Simulation summary

A Zn atom (bonded to 4 O and 1 H; to 5 O without the defect; 1.87 Å from the defect) at an O vacancy with one H 3.6 Å away (charge -1; as H on metal; the missing O was bonded to 3 In and 1 Zn; the metals nearest to the vacant site are In at 1.7 Å, In at 2.0 Å, In at 2.3 Å, In at 3.5 Å and In at 3.9 Å) in amorphous In-Ga-Zn oxide (In:Ga:Zn = 10:1:1) was studied in HSE06 on r2SCAN geometries (remark: such values missed their lab check; a learned potential made the glass; it may ionize in a larger cell; metals trap two of the electrons, and in HSE06 such forms are almost never as stable as charge +1), where its ⁶⁷Zn quadrupolar coupling constant C_Q equals 12.5 MHz.
A Zn atom (bonded to 4 O; 3.86 Å from the defect) at an O vacancy holding one H (charge -1; as H on metal; the missing O was bonded to 3 In and 1 Zn; nearest metals In at 1.9 Å, Zn at 2.2 Å, In at 2.3 Å, In at 2.5 Å and Ga at 3.2 Å) in a-InGaZnO (In:Ga:Zn = 4:1:1) was studied in LAK on r2SCAN geometries (remark: such values missed their lab check; a learned potential made the glass; it may ionize in a larger cell; metals trap two of the electrons, and in HSE06 such forms are almost never as stable as charge +1), where its ⁶⁷Zn quadrupolar coupling constant C_Q equals -27.4 MHz.
A Zn atom (bonded to 4 O; 3.13 Å from the defect) at interstitial H (charge -1; as H on metal; nearest metals Ga at 1.6 Å, Ga at 2.7 Å, Zn at 3.0 Å, Zn at 3.0 Å and Ga at 3.1 Å) in Ga-Zn-O in the amorphous phase (Ga:Zn at. ratio 2:1) was studied in r2SCAN (remark: such values missed their lab check; a learned potential made the glass; usually not the lowest form at this charge), where its ⁶⁷Zn quadrupolar coupling constant C_Q equals -22.5 MHz and its asymmetry parameter η of the electric field gradient tensor equals 0.58.
Within LAK on r2SCAN geometries, a Zn atom (with a share of the trapped electrons; neighbours O at 2.02, 2.03 and 2.11 Å; nearest metal Zn at 2.51 Å; 1.54 Å from the defect) at an O vacancy (charge 0; the missing O was bonded to 1 Ga and 3 Zn; nearest metals Zn at 1.5 Å, Zn at 1.6 Å, Zn at 1.6 Å, Ga at 2.6 Å and Zn at 3.2 Å) in amorphous Ga-Zn oxide (Ga:Zn = 1:5) (remark: such values missed their lab check; a learned potential made the glass) is found to have a ⁶⁷Zn quadrupolar coupling constant C_Q of -10.9 MHz and an asymmetry parameter η of the electric field gradient tensor of 0.62.
Within r2SCAN, a Zn atom (bonded to 4 O at 1.90 to 2.19 Å) in amorphous In-Zn oxide (In:Zn = 5:1) (defect-free, quenched sample 7) (remark: such values missed their lab check; a learned potential made the glass) is found to have a ⁶⁷Zn quadrupolar coupling constant C_Q of 29.1 MHz and an asymmetry parameter η of the electric field gradient tensor of 0.41.
A Zn atom (bonded to 5 O at 1.95 to 2.26 Å) in a-InGaZnO (In:Ga:Zn = 1:3:2) (quenched sample no. 6, free of defects) was studied in HSE06 on r2SCAN geometries (remark: such values missed their lab check; a learned potential made the glass), where its ⁶⁷Zn quadrupolar coupling constant C_Q equals 20.9 MHz.
A Zn atom (bonded to 4 O; 3.82 Å from the defect) at an O vacancy holding one H (charge +1; as H on metal; the missing O was bonded to 1 In and 3 Zn; nearest metals Zn at 1.8 Å, In at 2.1 Å, Zn at 2.5 Å, Zn at 2.6 Å and Zn at 2.9 Å) in amorphous In-Zn oxide (In:Zn = 1:3) was studied in HSE06 on r2SCAN geometries (remark: such values missed their lab check; a learned potential made the glass; the sign means little, as η is near 1), where its ⁶⁷Zn quadrupolar coupling constant C_Q equals -15.8 MHz.
Within r2SCAN, a Zn atom (bonded to 5 O; 3.67 Å from the defect) at interstitial H (charge +1; as a hydroxyl; nearest metals Ga at 2.3 Å, Zn at 2.4 Å, Zn at 2.5 Å, Zn at 2.5 Å and Ga at 2.9 Å) in low-density amorphous structure of InGaZnO4 at 5.53 grams per cubic centimetre (remark: such values missed their lab check; a learned potential made the glass) is found to have a ⁶⁷Zn quadrupolar coupling constant C_Q of -26.9 MHz and an asymmetry parameter η of the electric field gradient tensor of 0.39.
A Zn atom (bonded to 4 O; 3.65 Å from the defect) at an O vacancy (charge +2; the missing O was bonded to 2 In and 1 Ga; nearest metals In at 1.4 Å, In at 2.5 Å, Zn at 2.9 Å, Ga at 3.0 Å and Zn at 3.3 Å) in a-InGaZnO (In:Ga:Zn = 5:1:3) was studied in r2SCAN (remark: such values missed their lab check; a learned potential made the glass; includes a lasting rearrangement of the glass), where its ⁶⁷Zn quadrupolar coupling constant C_Q equals 23.9 MHz and its asymmetry parameter η of the electric field gradient tensor equals 0.38.
Within r2SCAN, a Zn atom (bonded to 4 O; to 5 O without the defect; 2.38 Å from the defect) at an O vacancy (charge +2; the missing O was bonded to 3 In and 1 Zn; nearest metals In at 2.3 Å, Zn at 2.4 Å, In at 2.7 Å, In at 2.8 Å and In at 3.0 Å) in In-Zn-O in the amorphous phase (In:Zn at. ratio 2:1) (remark: such values missed their lab check; a learned potential made the glass; includes a lasting rearrangement of the glass) is found to have a ⁶⁷Zn quadrupolar coupling constant C_Q of 30.3 MHz and an asymmetry parameter η of the electric field gradient tensor of 0.27.
Within LAK on r2SCAN geometries, a Zn atom (bonded to 4 O; 3.78 Å from the defect) at an O vacancy (charge +2; the missing O was bonded to 2 In and 1 Ga; nearest metals Ga at 1.8 Å, In at 2.4 Å, In at 2.6 Å, Zn at 3.2 Å and In at 3.5 Å) in a-InGaZnO (In:Ga:Zn = 5:1:6) (remark: such values missed their lab check; a learned potential made the glass) is found to have a ⁶⁷Zn quadrupolar coupling constant C_Q of -19.2 MHz.
A Zn atom (bonded to 4 O; to 5 O without the defect; 2.29 Å from the defect) at interstitial H (charge -1; as a hydroxyl; nearest metals Zn at 2.3 Å, Zn at 2.3 Å, Zn at 2.5 Å, Zn at 2.5 Å and In at 2.6 Å) in In-Zn-O in the amorphous phase (In:Zn at. ratio 1:5) was studied in r2SCAN (remark: such values missed their lab check; a learned potential made the glass; it may ionize in a larger cell; metals trap two of the electrons, and in HSE06 such forms are almost never as stable as charge +1; the sign means little, as η is near 1), where its ⁶⁷Zn quadrupolar coupling constant C_Q equals -21.1 MHz and its asymmetry parameter η of the electric field gradient tensor equals 0.90.
Within r2SCAN, a Zn atom (bonded to 4 O at 1.93 to 2.02 Å) in Ga-Zn-O in the amorphous phase (Ga:Zn at. ratio 1:1) (quenched sample no. 7, free of defects) (remark: such values missed their lab check; a learned potential made the glass) is found to have a ⁶⁷Zn quadrupolar coupling constant C_Q of -18.5 MHz and an asymmetry parameter η of the electric field gradient tensor of 0.53.
A Zn atom (bonded to 4 O; 2.56 Å from the defect) at interstitial H (charge -1; as a hydroxyl; nearest metals Zn at 2.4 Å, Zn at 2.6 Å, Zn at 2.6 Å, Zn at 2.6 Å and Zn at 2.7 Å) in amorphous Ga-Zn oxide (Ga:Zn = 1:2) was studied in r2SCAN (remark: such values missed their lab check; a learned potential made the glass; metals trap two of the electrons, and in HSE06 such forms are almost never as stable as charge +1; includes a lasting rearrangement of the glass; the sign means little, as η is near 1), where its ⁶⁷Zn quadrupolar coupling constant C_Q equals -24.9 MHz and its asymmetry parameter η of the electric field gradient tensor equals 0.93.
Within HSE06 on r2SCAN geometries, a Zn atom (bonded to 4 O; 3.64 Å from the defect) at an O vacancy with one H 2.1 Å away (charge -1; as H on metal; the missing O was bonded to 3 In and 1 Zn; the metals nearest to the vacant site are Zn at 1.7 Å, In at 1.7 Å, In at 2.1 Å, In at 2.6 Å and Zn at 3.6 Å) in a-InGaZnO (In:Ga:Zn = 2:1:2) (remark: such values missed their lab check; a learned potential made the glass; it may ionize in a larger cell; metals trap two of the electrons, and in HSE06 such forms are almost never as stable as charge +1) is found to have a ⁶⁷Zn quadrupolar coupling constant C_Q of 18.7 MHz.
A Zn atom (bonded to 5 O; to 6 O without the defect; 3.84 Å from the defect) at interstitial H (charge +1; as a hydroxyl; nearest metals Ga at 2.3 Å, Ga at 2.8 Å, Ga at 2.9 Å, Zn at 2.9 Å and Ga at 3.1 Å) in Ga-Zn-O in the amorphous phase (Ga:Zn at. ratio 5:1) was studied in LAK on r2SCAN geometries (remark: such values missed their lab check; a learned potential made the glass), where its ⁶⁷Zn quadrupolar coupling constant C_Q equals 11.8 MHz.
A Zn atom (bonded to 4 O at 1.91 to 2.10 Å) in a-InGaZnO (In:Ga:Zn = 1:2:1) (quenched sample no. 6, free of defects) was studied in r2SCAN (remark: such values missed their lab check; a learned potential made the glass), where its ⁶⁷Zn quadrupolar coupling constant C_Q equals 23.5 MHz and its asymmetry parameter η of the electric field gradient tensor equals 0.57.
Within LAK on r2SCAN geometries, a Zn atom (bonded to 4 O; 3.74 Å from the defect) at interstitial H (charge -1; as H on metal; nearest metals Zn at 1.7 Å, Ga at 1.8 Å, In at 2.6 Å, Ga at 3.0 Å and Zn at 3.0 Å) in a-InGaZnO (In:Ga:Zn = 2:1:3) (remark: such values missed their lab check; a learned potential made the glass; usually not the lowest form at this charge) is found to have a ⁶⁷Zn quadrupolar coupling constant C_Q of 21.6 MHz.
Within HSE06 on r2SCAN geometries, a Zn atom (bonded to 4 O; 3.72 Å from the defect) at interstitial H (charge -1; as H on metal; nearest metals Zn at 1.7 Å, In at 2.0 Å, Zn at 2.8 Å, In at 3.3 Å and Zn at 3.4 Å) in a-InGaZnO (In:Ga:Zn = 1:1:4) (remark: such values missed their lab check; a learned potential made the glass; usually not the lowest form at this charge) is found to have a ⁶⁷Zn quadrupolar coupling constant C_Q of 47.8 MHz.
A Zn atom (bonded to 4 O; 2.62 Å from the defect) at an O vacancy holding one H (charge +1; as H on metal; the missing O was bonded to 1 Ga and 3 Zn; nearest metals Zn at 1.8 Å, Zn at 1.8 Å, Zn at 2.7 Å, Zn at 2.9 Å and Ga at 2.9 Å) in a-InGaZnO (In:Ga:Zn = 1:3:6) was studied in HSE06 on r2SCAN geometries (remark: such values missed their lab check; a learned potential made the glass; includes a lasting rearrangement of the glass), where its ⁶⁷Zn quadrupolar coupling constant C_Q equals 28.3 MHz.
Within LAK on r2SCAN geometries, a Zn atom (bonded to 4 O; 3.69 Å from the defect) at an O vacancy with one H 2.9 Å away (charge -1; as H on metal; the missing O was bonded to 4 Zn; the metals nearest to the vacant site are Zn at 1.5 Å, Zn at 1.6 Å, Zn at 1.8 Å, Zn at 2.3 Å and Zn at 3.2 Å) in amorphous In-Zn oxide (In:Zn = 1:2) (remark: such values missed their lab check; a learned potential made the glass; it may ionize in a larger cell; metals trap two of the electrons, and in HSE06 such forms are almost never as stable as charge +1) is found to have a ⁶⁷Zn quadrupolar coupling constant C_Q of -20.8 MHz.